formula  space group  case  theory  result
ordered In0.25Ga0.25Al0.5N  P-42m  -  PBEsol  lowest ω_opt(Γ) (< 0 if imaginary) 152.9 1/cm; average lattice thermal conductivity at 300 K 84.71 W/(m·K); lattice contribution to the thermal conductivity normal to the c axis at 300 K 91.96 W/(m·K); κL,c(300 K) 70.21 W/(m·K); average lattice thermal conductivity of the isotopically pure crystal at 300 K 86.43 W/(m·K)
Cu2HgPbS4  I-42m  +2% biaxial strain in the (001) plane, other dimensions held  HSE06  lowest ω_opt(Γ) (< 0 if imaginary) 46.35 1/cm
ordered In0.25Ga0.625Al0.125P  P3m1  -  GFN1-xTB (tight binding)  lowest ω_opt(Γ) (< 0 if imaginary) 29.68 1/cm
CsKPdGe2  P-6m2  +2% biaxial strain in the (10-10) plane  r2SCAN  lowest ω_opt(Γ) (< 0 if imaginary) 22.58 1/cm